First-principles data

Calculations on a self-trapped electron in C10H14Cu2I2N4Se2 (P21/c) with r²SCAN+rVV10 yield a trapping energy of 0.45 eV, a trap level below the conduction band edge of 1.40 eV, an energy cost of the lattice distortion of 0.95 eV and a migration barrier of 0.37 eV.
Calculations on a self-trapped electron in monoclinic Ge7Si9 (Pm) with DFT (r2SCAN) (remark: no self-trapped carrier was found) yield a trapping energy of 0.00 eV.
Calculations on a self-trapped electron in BaYCuTe3 (Cmcm) with r²SCAN+rVV10 (remark: no self-trapped carrier was found) yield a trapping energy of 0.00 eV.
Calculations on a self-trapped hole in paratellurite (TeO2) with DFT (r2SCAN) yield a trapping energy of 0.36 eV, a level energy relative to the VBM (E − E_VBM) of 0.94 eV and an energy cost of the lattice distortion of 0.58 eV.
Calculations on a self-trapped electron in MgZn7O8 (Cm) with DFT (r2SCAN) (remark: no self-trapped carrier was found) yield a trapping energy of 0.00 eV.
With DFT (r2SCAN), we obtain for a self-trapped electron in tetragonal Mg2SnSiP4 (I-4) (remark: no self-trapped carrier was found) a trapping energy of 0.00 eV.
Calculations on a self-trapped hole in orthorhombic Au2(SeO3)2(SeO4) (Cmc21) with r²SCAN+rVV10 yield a trapping energy of 0.29 eV, a level energy relative to the VBM (E − E_VBM) of 1.30 eV and an energy cost of the lattice distortion of 1.01 eV.
Calculations on a self-trapped electron in theta-Al2O3 with DFT (r2SCAN) (remark: no self-trapped carrier was found) yield a trapping energy of 0.00 eV.